First-principles data

Task: estimate the ωB97X-D3(BJ) result for gaseous BiPh3⁻ (doublet, anion of: triphenylbismuth) (remark: the ion is at best metastable).
Answer: ZPE 7.328 eV

Task: estimate the ωB97X-D3(BJ) result for gaseous SnF4(NH3)⁻ (doublet, anion of: amminetetrafluorotin).
Answer: ZPE 1.195 eV

Q: What does ωB97X-D3(BJ) give for gaseous FeF2(CO)⁻ (quartet, anion of: carbonyldifluoroiron)?
A: The ZPE is 0.278 eV, the ω_min (harmonic) is 79 1/cm and the max. harmonic vib. freq. is 1960 1/cm.

Q: What does ωB97X-D3(BJ) give for gaseous CF3CH=CHF (name: (E)-1,3,3,3-tetrafluoropropene)?
A: The ZPE is 1.370 eV.

Task: estimate the ωB97X-D3(BJ) result for gaseous CuCl2⁻ (singlet, anion of: copper dichloride).
Answer: ZPE 0.055 eV

Q: What does ωB97X-D3(BJ) give for gaseous Cu(dmap)2 (name: bis(1-dimethylamino-2-propoxo)copper)?
A: The ZPE is 9.476 eV.

Q: What does ωB97X-D3(BJ) give for gaseous Ni(EtCp)F⁺ (doublet, cation of: (ethylcyclopentadienyl)fluoronickel)?
A: The ZPE is 3.879 eV.

Task: estimate the ωB97X-D3(BJ) result for gaseous MoMeCl5⁻ (doublet, anion of: pentachloro(methyl)molybdenum).
Answer: ZPE 1.180 eV

Task: estimate the ωB97X-D3(BJ) result for gaseous SiHCl2Br⁺ (doublet, cation of: bromodichlorosilane).
Answer: ZPE 0.364 eV, ω_min (harmonic) 127 1/cm and max. harmonic vib. freq. 2384 1/cm

Task: estimate the ωB97X-D3(BJ) result for gaseous ZnMe(SH)⁻ (doublet, anion of: methyl(sulfanyl)zinc).
Answer: ZPE 1.168 eV, ω_min (harmonic) 27 1/cm and max. harmonic vib. freq. 3110 1/cm

Task: estimate the ωB97X-D3(BJ) result for gaseous Si(iPr)F2⁺ (singlet, cation of: difluoro(isopropyl)silicon).
Answer: ZPE 2.741 eV

Q: What does ωB97X-D3(BJ) give for gaseous Ti(SH)4 (name: tetrakis(sulfanyl)titanium)?
A: The ZPE is 0.997 eV.

Q: What does ωB97X-D3(BJ) give for gaseous P(NMe2)⁻ (doublet, anion of: (dimethylamido)phosphorus)?
A: The ZPE is 2.217 eV.

Task: estimate the ωB97X-D3(BJ) result for gaseous Hf(OiPr) (name: isopropoxohafnium).
Answer: ZPE 2.675 eV

Task: estimate the ωB97X-D3(BJ) result for gaseous MoCp2Me2 (name: bis(cyclopentadienyl)dimethylmolybdenum).
Answer: ZPE 6.726 eV

Q: What does ωB97X-D3(BJ) give for gaseous Ru(dmbd)(CO) (name: carbonyl(2,3-dimethylbutadiene)ruthenium)?
A: The ZPE is 4.162 eV.

Q: What does ωB97X-D3(BJ) give for gaseous BrO2 (name: bromine dioxide)?
A: The ZPE is 0.138 eV.

Q: What does ωB97X-D3(BJ) give for gaseous RuCpMe⁻ (doublet, anion of: (cyclopentadienyl)(methyl)ruthenium) (remark: a ground state's spin is unsure)?
A: The ZPE is 3.187 eV.

Task: estimate the ωB97X-D3(BJ) result for gaseous OsF5 (name: osmium pentafluoride).
Answer: ZPE 0.304 eV, ω_min (harmonic) 112 1/cm and max. harmonic vib. freq. 764 1/cm

Q: What does ωB97X-D3(BJ) give for gaseous Hf(NEt2)4⁺ (doublet, cation of: tetrakis(diethylamido)hafnium)?
A: The ZPE is 15.217 eV.

Task: estimate the ωB97X-D3(BJ) result for gaseous Zr(MeCp)2Me(OMe) (name: methoxo(methyl)bis(methylcyclopentadienyl)zirconium).
Answer: ZPE 8.272 eV

Q: What does ωB97X-D3(BJ) give for gaseous Cu(OtBu)⁻ (doublet, anion of: (tert-butoxo)copper)?
A: The ZPE is 3.377 eV.

Q: What does ωB97X-D3(BJ) give for gaseous Cu(dmap)2⁺ (singlet, cation of: bis(1-dimethylamino-2-propoxo)copper)?
A: The ZPE is 9.580 eV.

Task: estimate the ωB97X-D3(BJ) result for gaseous ZnMe(iPr)⁺ (doublet, cation of: isopropyl(methyl)zinc).
Answer: ZPE 3.448 eV